| compound | symmetry | case | theory | remark | result |
|---|---|---|---|---|---|
| α-cristobalite SiO2(101) with 4.9 single silanols per nm² | - | band of the symmetric N-C stretch of CH3 bonded to N (3 modes per cell) at the reacting site after the step Zr-O-H* + Hf(NMe2)4 → Zr-O-Hf(NMe2)3* + HNMe2 (earlier: ZrCl4 binds at O-H and loses Cl as HCl, then H2O replaces the grafted group's Cl with OH, releasing HCl (three times)), 1.6 nm² cell | r2SCAN+rVV10 | such values missed their lab check in r2SCAN+rVV10; the product may have lower forms | harmonic band position averaged over modes with intensities as weights 980 cm⁻¹; harmonic frequency ω of the deuterated analog (D for H) 843 cm⁻¹ |
| zinc-blende GaAs | F-43m | Mg-vacancy pair (Mg(Ga)–Vac(As)), charge +1, spin 1/2, about C3v symmetry, nucleus: As with 4 Ga at 2.45 to 2.46 Å, 6.03 Å from the atom with the most spin, mean of 6 alike | DD-PBE0 on HSE06 geometries | this charge is never the stable one; not fully relaxed; the isotropic part lacks core polarization | isotropic hyperfine coupling to arsenic-75 15.9 MHz; axial hyperfine interaction parameter b for ⁷⁵As (where A∥ = a + 2b) 1.34 MHz |
| ferroelectric Pca2_1 ZrO2(001) film sandwiched between Ti-terminated TiN(111) electrodes under short-circuit conditions | - | 8 cation planes thick, rock-salt TiN strained to fit the film, abrupt single-domain model, polarization counted from cubic fluorite, with 1/2 H added for each outermost cation at its top interface, polarized away from the top interface, planes counted from the interface that the polarization points away from | r2SCAN+rVV10 | not checked against measurements | average cation charge from Bader analysis in cation layer 1 2.33 e; average cation charge from Bader analysis in cation layer 2 2.67 e; average cation charge from Bader analysis in cation layer 3 2.68 e; average cation charge from Bader analysis in cation layer 4 2.68 e; average cation charge from Bader analysis in cation layer 5 2.68 e; average cation charge from Bader analysis in cation layer 6 2.67 e |
| interstitial H at the interfaces of SiO2 on both polar surfaces of Al0.25Ga0.75N | - | 2.4 Å into the amorphous SiO2 from interface 2, the N face, (000-1), of Al0.25Ga0.75N against SiO2, bonded to 1 O at charge +1, bonded to 1 Ga at charge -1, Fermi level at the VBM of Al0.25Ga0.75N, against H2 molecules | r²SCAN | one site in one model; its depth differs with its charge; not checked against measurements | defect formation energy E_f for q = -1 3.04 eV |
| zinc blende AlN with Mg on 16.7% of the cation sites and Sn on 16.7% of the cation sites | - | stress-free, one quasi-random Al32Mg8Sn8N48 cell | r2SCAN+rVV10 | - | effective coordination number of aluminum 3.9; mean interatomic distance from Al to its bonded neighbors 1.900 angstrom; effective coordination number of tin 4.0; mean interatomic distance from Sn to its bonded neighbors 2.055 angstrom; effective coordination number of magnesium 4.0; mean interatomic distance from Mg to its bonded neighbors 2.055 angstrom |
| cubic zinc-blende ZnO with 4.17% of the cations substituted by Li and 4.17% by B | - | stress-free, one quasi-random Zn44Li2B2O48 cell | LDA | not checked against measurements | relative energy (wurtzite phase = 0) 15.1 meV per formula unit |
| monoclinic HfO2 | - | Si-W pair (Si(Hf)–W(Hf)), net spin 2 μB at charge -2 and 1 μB at charge -3, in a metastable form at charge -2 | DD-r2SCAN | the pair isn't bound at some charges; such values missed their lab check | relaxation energy in charge state -2, from the equilibrium geometry of charge state -3 0.86 eV; Huang–Rhys factor in charge state -2, starting from the geometry of charge state -3 18; energy of the effective phonon mode at charge -2, 1D configuration coordinate for the -2/-3 transition 40 meV; relaxation energy in charge state -3, from the equilibrium geometry of charge state -2 0.76 eV; Huang–Rhys factor in charge state -3, starting from the geometry of charge state -2 17; energy of the effective phonon mode at charge -3, 1D configuration coordinate for the -2/-3 transition 37 meV |
| amorphous 3:1:2 indium-gallium-zinc oxide | - | O atom (bonded to 2 In, 1 Ga and 1 Zn; 3.23 Å from the defect) at an O vacancy holding one H (charge -1; as H on metal; the missing O was bonded to 3 In; nearest metals In at 1.9 Å, In at 2.2 Å, In at 2.2 Å, Zn at 3.5 Å and Zn at 3.5 Å) | r²SCAN | not checked against measurements; a learned potential made the glass; it may ionize in a larger cell; metals trap two of the electrons, and in HSE06 such forms are almost never as stable as charge +1; includes a lasting rearrangement of the glass; without the cell's charged background, about 0.2 eV higher per unit of positive charge; with the core hole its sign may differ | initial-state O 1s core-level shift (CLS) from the mean O binding energy in the defect-free film -0.20 eV; initial-state contribution to the O 1s binding energy shift, referenced to the same atom with no defect present -0.01 eV |